## MoSTe, atomically thin sheet
r2SCAN+D3(BJ) results
remark: doubtful
electron affinity: 4.94 eV

## gallium(II) sulfide (P6₃mc), atomically thin sheet, 1L
r2SCAN+D3(BJ) results
electron affinity: 3.69 eV

## BiSb₃S₃Te₃, atomically thin sheet
LAK results
remark: doubtful
electron affinity: 4.39 eV

## GaAlNAs (R3m), (11-20) face, thickness t = 3.5 Å
revPBE results
electron affinity: 3.00 eV

## beta-NaFeO2-type magnesium silicon nitride, (100) face, thickness t = 5.3 Å
DFT (PBE) results
electron affinity: 2.17 eV

## In₆PN₅ (P31m), (10-10) face, thickness t = 5.5 Å
DFT-LDA results
electron affinity: 4.77 eV

## CaAl₂PbSi (P3m1), (11-20) face, thickness t = 6.5 Å
PBE+D3(BJ) results
electron affinity: 3.88 eV

## bismuth antimonide (R3m), (11-20) face, thickness t = 11.1 Å
DFT (PBE) results
electron affinity: 4.10 eV

## 2H-SnS2 (P-3m1), sheet, 4 layers
r2SCAN+D3(BJ) results
electron affinity: 5.21 eV
measured: SnS2 (P-3m1): electron affinity 4.16 eV (single crystal, 300 K, slight surface contamination, possible band bending, XPS and IPES)

## SnPt₂S₂TeSe₃, atomically thin sheet
DFT-LDA results
remark: doubtful
electron affinity: 4.34 eV

## ZrSnS₄ (P2/m), atomically thin sheet, 3-layer
PBE+D3(BJ) results
electron affinity: 6.37 eV

## Bi₂InSbTe₆ (Cm), atomically thin sheet, 2-layer
HSE06 hybrid DFT results
remark: doubtful
electron affinity: 4.39 eV

## wurtzite InP (P63mc), (10-10) surface, 7.3 Å film
DFT (PBE) results
electron affinity: 4.04 eV
measured: InP (F-43m): electron affinity 4.4 eV (300 K)

## InGaSeTe, atomically thin sheet
DFT (PBEsol) results
remark: doubtful
electron affinity: 4.45 eV

## YN, (001) film, about 7 Å thick, with Gd for the outermost Y
HSE03 results
electron affinity: 2.57 eV

## SrCd₂Sb₂, thin (11-20)-oriented layer, thickness of about 9 Å, with substitution of the outermost Sb by As
PBE+D3(BJ) results
electron affinity: 3.30 eV

## GaAl₂Sb₃, thin (11-20)-oriented layer, ~9 Å thick ({110} of the parent cubic lattice)
r2SCAN meta-GGA results
electron affinity: 4.09 eV

## ordered Si₀.₅Ge₀.₅ (Pmma), (100) face, H-capped slab of thickness 4.0 Å
revPBE results
electron affinity: 2.80 eV

## Cu₂WS₂Se₂ (Fmm2), atomically thin sheet, 1L
rev-vdW-DF2 results
remark: doubtful
electron affinity: 4.22 eV

## AlYO3 (P3m1), (11-20) surface, 5.0 Å film
DFT (PBEsol) results
electron affinity: 2.62 eV

## GeBi₂Te₄ (R-3m), atomically thin sheet, 2-layer
DFT-LDA results
electron affinity: 4.50 eV

## In6P3Sb2As (Cm), (010) surface, 19.5 Å film
PW91 results
electron affinity: 4.21 eV

## gallium(III) phosphide, thin (110)-oriented layer, with a thickness of about 8 Å
vdW-DF-C09 results
electron affinity: 4.19 eV

## Al₄TeSeSO, atomically thin sheet
HSE06 hybrid DFT results
remark: doubtful
electron affinity: 4.00 eV